Calculated properties

ZrTi2V (space group P4/mmm) | DFT (r2SCAN) | lowest spin-wave speed c_min: 19 km s⁻¹
C5H9NOS (space group P21/c) | r2SCAN+rVV10 | E above hull: 137 meV per atom | E_coh: 4.37 eV/atom | mass per unit volume: 1.32 g/cc
GaGeS (space group #166) | hybrid DFT (HSE06) | computed bandgap: 0.8 eV
K2PO4 (space group #14) | DFT (r2SCAN) | computed minimum direct band gap: 4.35 eV
Cs2Rb3InBr6 (space group #12) | r2SCAN+rVV10 | dNN(Rb–Br): 3.37 Å | dNN(In–Br): 3.38 Å | dNN(Cs–Br): 3.52 Å
CH6MnN10 (space group #14) | r2SCAN+rVV10 | shear modulus: 10.3 GPa | E: 26.7 GPa | Poisson's ratio σ: 0.30 | mass per unit volume: 1.89 g/cc | bulk modulus: 21.3 GPa | elastic anisotropy (universal index): 0.70
Sc8Ga2Bi (space group #12) | DFT (r2SCAN) | Fermi-level density of states g(EF) in the presence of SOC: 0.75 per eV per atom
Nb2Mn3Si (space group #194) | DFT (r2SCAN) | bulk modulus: 180 GPa
BaNiGe3 (space group #107) | DFT (r2SCAN) | Ba 5p PDOS per atom integrated over occupied states: 5.9 | occupied Ba 5p band center relative to the Fermi level: -13.26 eV | Ni 3d PDOS per atom integrated over occupied states: 8.9 | occupied Ni 3d band center relative to the Fermi level: -1.89 eV | Ge 4s PDOS per atom integrated over occupied states: 1.6 | occupied Ge 4s band center relative to the Fermi level: -8.21 eV
Hf3Pd2Al4 (space group #12) | DFT (r2SCAN) | mean atoms-in-molecules (AIM) charge on Hf: 1.24 e | mean atoms-in-molecules (AIM) charge on Pd: -2.52 e | mean atoms-in-molecules (AIM) charge on Al: 0.33 e
Ni8AlP2 (space group #71) | DFT (r2SCAN) | real part of the dielectric function at 633 nm: -7.1 | absorptive part ε2 of the complex permittivity for 633 nm light: 18
YRhPtAu (space group #47) | DFT (r2SCAN) | shear modulus: 68.5 GPa | E: 180 GPa | Poisson's ratio σ: 0.31 | mass per unit volume: 13.9 g/cc | bulk modulus: 162 GPa | elastic anisotropy (universal index): 0.31